DFT results

Formula & Space group & Case & Functional & Remark & Result \\
\hline
trigonal RhNi$_{2}$Te$_{6}$(11$\bar{2}$0) & P$\bar{3}$1m & 6.7 Å film & DFT-PBEsol & - & surface energy 0.7 J/m2 \\
SrZrPdTe3 & P21/m & (010) surface, 8.2 Å film & DFT-r2SCAN & - & mean distance to the nearest neighbour 2.770 Å; distance between the film's outermost nuclei 7.905 Å; shortest distance between two atoms 2.624 Å \\
In2Ga2Al3As7 & Cm & neutral As vacancy (site 2 of 7), 56-atom cell, from the pure elements & DFT-PBEsol & doubtful & formation energy 2.0 eV \\
hexagonal Mg$_{14}$NiSn & P$\bar{6}$m2 & neutral Ni$_{Mg}$ (next to 10 Mg, 1 Ni and 1 Sn), 32-atom cell, from the pure elements & DFT (LDA) & doubtful: it includes the strain energy of another functional's geometry & formation energy 0.8 eV \\
monoclinic Al$_{6}$As$_{5}$Se & C2/m & - & DFT-HSE06 & - & density of states within about 0.4 eV of the Fermi level 0.173 states/eV per atom \\
tetragonal titanium monotelluride & I4$_{1}$md & neutral N$_{i}$, 36-atom cell & DFT-HSE06 & - & theoretical gap between filled and empty levels 0.000 eV \\
pyrite-type GeN$_{2}$ & Pa$\bar{3}$ & Si$_{N}$, 1 in 16 & DFT-HSE06 & doubtful: it includes the strain energy of another functional's geometry & substitution energy 4.9 eV \\
orthorhombic Sr$_{3}$MgIn(001) & Cmcm & 11.5 Å film & r2SCAN+SOC & - & theoretical band gap 0.0 eV \\
Ra2Sn & Fm-3m & (111) surface, 9.8 Å film & HSEsol & - & ionization energy 2.2 eV \\
tetragonal Rh$_{2}$AgGa$_{2}$(100) & P4/mbm & 3.5 Å film & DFT-HSE06 & - & work function 4.1 eV \\
MgHgSi2As4 & I-4 & - & DFT-HSE06 & - & theoretical widest gap near the Fermi level 1.489 eV; theoretical gap between filled and empty levels 1.489 eV \\
orthorhombic Ti$_{3}$InN & Cmmm & As$_{N}$, 1 in 6 & DFT-HSE06 & - & substitution energy 3.9 eV \\